compound, symmetry, system, functional, remark, result
Hf2O3Se, P21/c, -, DFT (r2SCAN), -, Wulff area ratio A_{hkl}/A_total for the dominant form 93 %
DyOBr, P4/nmm, face: (0 0 1), DFT (r2SCAN), -, Wulff area ratio A_{hkl}/A_total for the dominant form 92 %; Wulff shape flatness 22.90; elongation of the Wulff polyhedron 1; sphericity (Wulff construction) 0.28; {001} Wulff area fraction 92 %
LiCuO2, P21/c, -, r2SCAN+U, -, Wulff area ratio A_{hkl}/A_total for the dominant form 42 %; Wulff shape flatness 2.57
EuSn(BO3)2, R-3, -, DFT (r2SCAN), -, Wulff area ratio A_{hkl}/A_total for the dominant form 58 %
ScHf5N3, C2/m, -, DFT (r2SCAN), 50% if the elements aren't told apart, Wulff area ratio A_{hkl}/A_total for the dominant form 23 %
Cs2Ba4Hf3Ta2O16, I4/mmm, -, DFT (r2SCAN), -, Wulff area ratio A_{hkl}/A_total for the dominant form 85 %; Wulff shape flatness 11.12; elongation of the Wulff polyhedron 1
BiAs3O6, Pc, -, DFT (r2SCAN), -, Wulff area ratio A_{hkl}/A_total for the dominant form 80 %